formula & system & functional & remark & result \\
\hline
a-Si3N4 with an areal density of 4.3 per nm² for NH2 and 4.3 per nm² for NH & reaction N-H* + Hf(MeCp)2Me(OMe) → N-Hf(MeCp)2(OMe)* + CH4 (Hf(MeCp)2Me(OMe) = methoxo(methyl)bis(methylcyclopentadienyl)hafnium) at a full inhibitor layer of acetylacetone (enol) (bound by Hacac + NH2* → C5H7O2* + NH3; 3.4 per nm²), less one molecule per cell,, supercell area 1.16 nm², p_gas = 10 Pa & transition-state theory on HSE06-D3(BJ)//r2SCAN+rVV10 & not checked against measurements; an unconfirmed saddle; its edge-sharing tetrahedra may be unusually reactive; one patch of a glass that a learned potential made; the slab has a lower form; with estimated vibrations & Arrhenius activation energy of the reaction from the adsorbed state (250 °C) 2.34 eV; log10 of the rate constant of the reaction from the adsorbed state in s⁻¹ (250 °C) -12.3; log10 of the reverse rate constant in s⁻¹ (250 °C) 2.7; log10 of the reaction probability per collision (250 °C) -23.1 \\
amorphous SiO2 with 4.1 OH per nm² & reaction O-H* + HfCl4 → O-HfCl3* + HCl at a full inhibitor layer of butyl(dimethylamino)dimethylsilane (bound by SiMe2(nBu)(NMe2) + H* → SiC6H15* + C2H7N; 2.1 per nm²), 1.45 nm² cell, gas at 10 Pa & transition-state theory on rev-vdW-DF2//r2SCAN+rVV10 & not checked against measurements; an unconfirmed saddle; one patch of a glass that a learned potential made; the slab has a lower form; with estimated vibrations & Arrhenius activation energy of the reaction from the adsorbed state (250 °C) 0.82 eV; log10 of the rate constant of the reaction from the adsorbed state in s⁻¹ (250 °C) 5.2; log10 of the reverse rate constant in s⁻¹ (250 °C) 12.0; log10 of the reaction probability per collision (250 °C) -6.1 \\
amorphous Al2O3 surface bearing 7.2 OH groups per nm² & reaction Mo(CO)6 → Mo(CO)5* + CO at a full inhibitor layer of (dimethylamino)trimethylsilane (bound by SiMe3(NMe2) + H* → SiC3H9* + C2H7N; 2.7 per nm²), less one molecule per cell,, supercell area 1.11 nm², p_gas = 10 Pa & transition-state theory on rev-vdW-DF2//r2SCAN+rVV10 & not checked against measurements; one patch of a glass that a learned potential made; the slab has a lower form; with estimated vibrations & Arrhenius activation energy of the reaction from the adsorbed state (250 °C) 1.28 eV; log10 of the rate constant of the reaction from the adsorbed state in s⁻¹ (250 °C) -1.0; log10 of the reverse rate constant in s⁻¹ (250 °C) 4.7; log10 of the reaction probability per collision (250 °C) -13.7 \\
W native oxide, modeled as a-WO3 with 4.1 OH/nm² & reaction O-H* + MoCl5 → O-MoCl4* + HCl at a full inhibitor layer of bis(dimethylamino)dimethylsilane (bound by SiMe2(NMe2)2 + 2 H* → SiC4H13N* + C2H7N; 2.0 per nm²), less one molecule per cell,, supercell area 1.46 nm², p_gas = 10 Pa & transition-state theory on optB88-vdW//r2SCAN+rVV10 & not checked against measurements; a structure isn't fully relaxed; from a constrained structure, not a true saddle; one patch of a glass that a learned potential made; with estimated vibrations & Arrhenius activation energy of the reaction from the adsorbed state (400 °C) 0.42 eV; log10 of the rate constant of the reaction from the adsorbed state in s⁻¹ (400 °C) 10.1; log10 of the reaction probability per collision (400 °C) 0.0 \\
clean W(110) surface & reaction Hf(MeCp)2Me(OMe) → C14H19HfO* + H* (by C-H scission; Hf(MeCp)2Me(OMe) = methoxo(methyl)bis(methylcyclopentadienyl)hafnium) at a full inhibitor layer of bis(dimethylamino)dimethylsilane (bound by SiMe2(NMe2)2 → SiC4H12N* + C2H6N*; 1.3 per nm²), supercell area 1.48 nm², p_gas = 10 Pa & transition-state theory on r2SCAN+rVV10 & not checked against measurements; the inhibitors move aside, over an unknown barrier; with estimated vibrations & Arrhenius activation energy of the reaction from the adsorbed state (250 °C) 1.03 eV; log10 of the prefactor of the reaction from the adsorbed state in s⁻¹ (250 °C) 10.7; log10 of the rate constant of the reaction from the adsorbed state in s⁻¹ (250 °C) 0.8; log10 of the reverse rate constant in s⁻¹ (250 °C) 2.7; log10 of the reaction probability per collision (250 °C) -11.4 \\
bare TiN(100) & reaction WF6 → WF5* + F* at a full inhibitor layer of acetic acid (bound by AcOH → C2H3O2* + ½ H2; 5.6 per nm²), 1.78 nm² cell, gas at 10 Pa & transition-state theory on rev-vdW-DF2//r2SCAN+rVV10 & not checked against measurements; from a constrained structure, not a true saddle; its electronic state is in doubt; other bonds change too; the adsorbed precursor is ionized, so this holds only at about one per cell; the inhibitors move aside, over an unknown barrier; with estimated vibrations & Arrhenius activation energy of the reaction from the adsorbed state (400 °C) 1.02 eV; log10 of the rate constant of the reaction from the adsorbed state in s⁻¹ (400 °C) 3.3; log10 of the forward rate per site in s⁻¹, ignoring the reverse reaction (400 °C) -3.1 \\
bare Ru(0001) & reaction Ru(tmm)(CO)3 → Ru(tmm)(CO)2* + CO* (Ru(tmm)(CO)3 = tricarbonyl(trimethylenemethane)ruthenium) at a full inhibitor layer of acetylacetone (enol) (bound by Hacac → C5H7O2* + ½ H2; 2.5 per nm²), 1.57 nm² cell, gas at 10 Pa & transition-state theory on rev-vdW-DF2//r2SCAN+rVV10 & not checked against measurements; from a constrained structure, not a true saddle; the inhibitors move aside, over an unknown barrier; the top may be a constrained point on the way into the layer; with estimated vibrations & Arrhenius activation energy of the reaction from the adsorbed state (250 °C) 0.93 eV; log10 of the rate constant of the reaction from the adsorbed state in s⁻¹ (250 °C) 3.9; log10 of the reverse rate constant in s⁻¹ (250 °C) -12.2; log10 of the reaction probability per collision (250 °C) -10.2 \\
Si(100)-(2×1) with two H per dimer, one on each dimer atom & reaction Si-H* + HfCl4 → Si-Cl* + HfHCl3, supercell area 1.18 nm², p_gas = 10 Pa & transition-state theory on optB88-vdW//r2SCAN+rVV10 & r2SCAN+rVV10 missed its lab check on sticking probabilities & Arrhenius activation energy of the reaction from the adsorbed state (250 °C) 1.14 eV; log10 of the rate constant of the reaction from the adsorbed state in s⁻¹ (250 °C) 1.0; log10 of the reverse rate constant in s⁻¹ (250 °C) 10.6; log10 of the reaction probability per collision (250 °C) -10.8 \\
clean amorphous HfO2 & reaction Hf(NEtMe)4 → Hf(NEtMe)3* + NEtMe* (Hf(NEtMe)4 = tetrakis(ethylmethylamido)hafnium), supercell area 1.19 nm², p_gas = 10 Pa & transition-state theory on rev-vdW-DF2//r2SCAN+rVV10 & this method missed its lab check on sticking probabilities; crowded by its periodic images; one patch of a glass that a learned potential made; the adsorbed molecule has a nearly broken bond & Arrhenius activation energy of the reaction from the adsorbed state (250 °C) 0.35 eV; log10 of the rate constant of the reaction from the adsorbed state in s⁻¹ (250 °C) 8.7 \\
bare Mo(110) & reaction Ru(EtCp)2 → C14H17Ru* + H* (by C-H scission; Ru(EtCp)2 = bis(ethylcyclopentadienyl)ruthenium) at a full inhibitor layer of bis(dimethylamino)dimethylsilane (bound by SiMe2(NMe2)2 → SiC6H17N2* + ½ H2; 2.0 per nm²), 1.54 nm² cell, gas at 10 Pa & transition-state theory on rev-vdW-DF2//r2SCAN+rVV10 & not checked against measurements; an unconfirmed saddle; the inhibitors move aside, over an unknown barrier; with estimated vibrations & Arrhenius activation energy of the reaction from the adsorbed state (250 °C) 0.80 eV; log10 of the rate constant of the reaction from the adsorbed state in s⁻¹ (250 °C) 5.2; log10 of the reverse rate constant in s⁻¹ (250 °C) 2.1; log10 of the reaction probability per collision (250 °C) -7.6 \\
clean Cu(111) surface & reaction [C2H5S]* + Ru(tmm)(CO)3 → [C2H5S]Ru(tmm)(CO)2* + CO (Ru(tmm)(CO)3 = tricarbonyl(trimethylenemethane)ruthenium) at a full inhibitor layer of ethanethiol (bound by EtSH → C2H5S* + ½ H2; 6.1 per nm²), supercell area 1.48 nm², p_gas = 10 Pa & transition-state theory on r2SCAN+rVV10 & not checked against measurements; an upper limit; from a constrained structure, not a true saddle; other bonds change too; the true top may be higher; with estimated vibrations & Arrhenius activation energy of the reaction from the adsorbed state (250 °C) 2.48 eV; log10 of the prefactor of the reaction from the adsorbed state in s⁻¹ (250 °C) 13.6; log10 of the rate constant of the reaction from the adsorbed state in s⁻¹ (250 °C) -10.3; log10 of the reaction probability per collision (250 °C) -25.7 \\
clean Co(0001) surface & reaction MoCl5 → MoCl5* (between the inhibitors) at a full inhibitor layer of acetylacetone (enol) (bound by Hacac → C5H7O2* + ½ H2; 2.7 per nm²), supercell area 1.47 nm², p_gas = 10 Pa & transition-state theory on rev-vdW-DF2//r2SCAN+rVV10 & not checked against measurements; each molecule is taken to wait as the bound ion; from a constrained structure, not a true saddle; the adsorbed precursor is ionized, so this holds only at about one per cell; the inhibitors move aside, over an unknown barrier; the top may be a constrained point on the way into the layer; with estimated vibrations & Arrhenius activation energy of the reaction from the adsorbed state (400 °C) 1.60 eV; log10 of the rate constant of the reaction from the adsorbed state in s⁻¹ (400 °C) 0.5; log10 of the forward rate per site in s⁻¹, ignoring the reverse reaction (400 °C) -4.5 \\